[optB88-vdW] MoW5N6 in No. 156: density of states within about 0.4 eV of the Fermi energy = 0.694 states/eV per atom
[r2SCAN+rVV10] ZrTi2SnSe8 in P2: density of states within about 0.4 eV of the Fermi energy = 0.198 states/eV per atom
[r2SCAN+SOC] Ag2Ir2Ca3SrN2 in No. 69: density of states within about 0.4 eV of the Fermi energy = 0.376 states/eV per atom
[BEEF-vdW] PtMo2VTe8 in No. 10: density of states within about 0.4 eV of the Fermi energy = 0.629 states/eV per atom, spin polarization around the Fermi energy = 18.97 %, maximum spin magnetic moment on a single atom = 1.639 Bohr magnetons